orthorhombic perovskite ZrSrO3 in Pnma; the Bethe-Salpeter equation for an X-ray absorption spectrum (on r2SCAN's bands) (remark: at one of O's 2 sites); BSE absorption cross-section at the first O K-edge peak 2.26 Mb
ordered Ba0.5Ca0.5ZrO3 in I4mm; r2SCAN+rVV10; magnetic moment 0.00 μ_B/atom
Al3Ba3N5 in P-1; r2SCAN, from the elastic constants; longitudinal sound velocity v_l (polycrystalline average) 5.61 km/s; shear-wave speed in the polycrystal 2.99 km/s; Debye temperature θ_D calculated from elastic constants 388 K
(010)-oriented AuMg11Ba surface in C2/m; DFT-r2SCAN; surface formation energy 0.78 J/m^2
ordered Mg0.25Cd0.75S in P-43m; Boltzmann equation in r2SCAN; ratio of largest to smallest principal lattice thermal conductivity at room temperature from the phonon Boltzmann equation at the r²SCAN level 1.00; smallest principal value of the lattice thermal conductivity tensor at room temperature from the Boltzmann transport equation with r²SCAN 8.85 W/(m·K); average frequency-normalised phonon broadening at room temperature at the r2SCAN level 1.5 %; average lattice thermal conductivity at room temperature from the Boltzmann transport equation with r2SCAN 8.85 W/(m·K)
(11-1)-oriented Ti4HfN surface in C2/c; DFT-PBEsol; surface formation energy 2.30 J/m^2
ordered Ba0.5Sr0.5Y2O4 in Pmc2_1; Boltzmann equation in r2SCAN; fractional contribution of intermode tunnelling to κ_ph at room temperature from the phonon Boltzmann equation in r2SCAN 11.99 %; ratio of largest to smallest principal lattice thermal conductivity at room temperature from the phonon Boltzmann equation at the r²SCAN level 2.85; smallest principal value of the lattice thermal conductivity tensor at room temperature from the Boltzmann transport equation with r²SCAN 2.28 W/(m·K); r2SCAN BTE mode-averaged phonon linewidth normalized by frequency at room temperature 2.55 %; average lattice thermal conductivity at room temperature (r2SCAN) 3.81 W/(m·K)
CuSiAsS in R3m; DFT-HSE06; HSE06 maximum zone-center phonon frequency without the non-analytical term correction 579 cm^-1; HSE06 I_IR of the most intense line 403 km/mol per formula unit; HSE06 total integrated infrared absorption intensity per unit volume 10.54 km/mol per Å³; HSE06 intensity of the strongest IR band as a share of the total IR intensity 50 %; wavenumber of the most intense infrared band calculated with HSE06 378 cm^-1
C49 HfGe2; DFT-r2SCAN; compression modulus 122 GPa
(001)-oriented β-Cu3Ti surface; DFT-r2SCAN; work function φ 4.44 eV
(301)-oriented Fe4Nb4Si7 surface in I4/mmm; DFT-r2SCAN; work function φ 4.55 eV
chalcopyrite CuBSe2 in I-42d; DFT-r2SCAN; lattice contribution to the thermal conductivity along a at room temperature (Boltzmann transport, r2SCAN functional) 6.92 W/(m·K); b-axis lattice thermal conductivity at room temperature from the Boltzmann transport equation with r2SCAN 6.92 W/(m·K); lattice thermal conductivity κ_L in the c direction at room temperature from the phonon BTE with the r2SCAN functional 7.93 W/(m·K); thermal-conductivity-weighted median phonon mean free path at room temperature from r2SCAN BTE calculations 100.3 nm; isotropic average of the lattice thermal conductivity tensor at room temperature without isotopic disorder (phonon Boltzmann equation, r2SCAN meta-GGA) 7.52 W/(m·K); 4-phonon to total scattering rate ratio for heat-carrying modes (phonon BTE, r2SCAN, 300 K) 7.0 %
CuGa2AsSe2 in I-4m2; DFT-HSE06; formation energy -0.56 eV/atom
InZn2Zr2 in Cmmm; DFT-r2SCAN; crystallographic density D_x 7.53 g/cc; decomposition energy ΔE_d (compound minus competing phases) -15 meV per atom; crystal binding energy relative to isolated atoms 3.76 eV/atom; total DOS at the Fermi energy 0.45 per eV per atom
CuGaSeS in Cc, temperature: 300; Boltzmann equation in r2SCAN; average lattice thermal conductivity at room temperature from the Boltzmann transport equation with r2SCAN 7.73 W/(m·K); smallest principal value of the lattice thermal conductivity tensor at room temperature from the Boltzmann transport equation with r²SCAN 6.95 W/(m·K); ratio of largest to smallest principal lattice thermal conductivity at room temperature from the phonon Boltzmann equation at the r²SCAN level 1.24; r2SCAN BTE mode-averaged phonon linewidth normalized by frequency at room temperature 2.10 %; fractional contribution of intermode tunnelling to κ_ph at room temperature from the phonon Boltzmann equation in r2SCAN 1.33 %
ordered Mg0.4Zn0.6Se0.2S0.8 in Cm; r2SCAN+rVV10; shear modulus μ 27 GPa; Young's modulus E 71 GPa
Rh2BaB2 in I4/mmm; Meep, on r2SCAN; ER of the wire-grid polarizer (WGP) at 365 nm 21.2 dB; wire-grid polarizer transmittance at 365 nm 66 %
SnSr4N4 in P-1; HSEsol; calculated E_g^dir 1.80 eV; crystallographic density D_x 5.18 g/cc; decomposition energy ΔE_d (compound minus competing phases) 29 meV per atom
double perovskite BiNdSr2O6; DFT-r2SCAN (remark: 4f moments left out); magnetic moment 0.00 μ_B/atom
(0001)-oriented AlAu6Mg8 surface in R-3; DFT-r2SCAN; surface formation energy 0.89 J/m^2
ZnCu2SiTe2S2 in Fmm2; DFT-HSE06; calculated E_g^dir 1.01 eV; crystallographic density D_x 5.00 g/cc; decomposition energy ΔE_d (compound minus competing phases) 70 meV per atom
Rh4RuLa2B4 in Fmmm; r2SCAN, Reuss's bound at 300 K; r2SCAN Reuss-averaged bulk modulus at room temperature 183.1 GPa
BiSn2Ba2 in Cmmm; Meep, on r2SCAN+rVV10; ER of the wire-grid polarizer (WGP) at 193 nm 11.5 dB; wire-grid polarizer transmittance at 193 nm 26 %
BiSb3F20 in C2; r2SCAN+D4; volume per atom 13.8 Å^3/atom
Ta2B in I4/mcm; DFT-r2SCAN; ratio of the second-largest to the largest principal plasma energy 0.60; solar absorption efficiency of a flat surface 44 %; light transmittance τ_v of a layer of thickness 10 nm under daylight illumination 20.6 %; localized surface plasmon resonance quality factor −ε_1/ε_2 at 555 nm 0.00; optical reflectance for 555 nm light 50 %; polarization-dependent reflectance difference (555 nm) 9 points
Ga2Te3 in Cc; r2SCAN+rVV10; shear modulus μ 20 GPa; Young's modulus E 49 GPa
Hg2SiF5 in Cm; r2SCAN+rVV10; transport spin polarization (negative if minority spins dominate) 0.00 %; Fermi velocity (RMS average) 13.08 10⁵ m/s; smallest principal plasma frequency 0.11 eV; ρλ 52.6 10⁻¹⁶ Ω m²; minimum ρλ over the transport axes 17.6 10⁻¹⁶ Ω m²; plasma frequency for light polarized along a 6.03 eV
GaZnAgTe3 in Cm; DFT-HSE06; formation energy -0.46 eV/atom
ordered CuIn0.5Al0.5S2 in I-4, temperature: 300, mass of: In, mass: 27.0; Boltzmann equation in r2SCAN, with In's mass set to 27; off-diagonal share of the phonon thermal conductivity at room temperature from r2SCAN Boltzmann transport with one atomic species assigned a different mass 2.61 %; Γ_4ph/Γ_total of heat-carrying phonons at room temperature (r2SCAN, BTE, mass of one element changed) 13.8 %; Λ_50 at room temperature (phonon BTE, r2SCAN, mass of one element changed) 167.9 nm; κ_ph,a (300 K, r2SCAN BTE, modified mass for one atomic species) 5.00 W/(m·K); κ_L along b at room temperature (r2SCAN, phonon BTE, modified mass for one element) 5.00 W/(m·K); c-axis lattice thermal conductivity at room temperature from the Boltzmann transport equation in r2SCAN with the atomic mass of one element altered 4.68 W/(m·K)
TiV2C2 in Immm, (010) surface; DFT-r2SCAN; work function φ 4.02 eV
chalcopyrite SnBeP2; Boltzmann equation in r2SCAN; fractional contribution of intermode tunnelling to κ_ph at room temperature from the phonon Boltzmann equation in r2SCAN 0.38 %; r2SCAN anisotropy ratio (max/min) of the lattice thermal conductivity κ_L at room temperature 1.12; smallest principal value of the lattice thermal conductivity tensor at room temperature calculated with the r²SCAN functional 33.02 W/(m·K); average frequency-normalised phonon broadening at room temperature at the r2SCAN level 0.3 %; average lattice thermal conductivity at room temperature from the Boltzmann transport equation with r2SCAN 35.64 W/(m·K)
CaO4 in I4/mcm; r2SCAN+U+rVV10; volume per atom 12.1 Å^3/atom